Calculated properties

| formula | case | functional | shortest bond from adsorbate Si to surface W [Å] |
|---|---|---|---|
| SiH2(NMe2)2 adsorbed on bare W(110) | coverage 0.88 per nm², intact | rev-vdW-DF2 | 2.50 |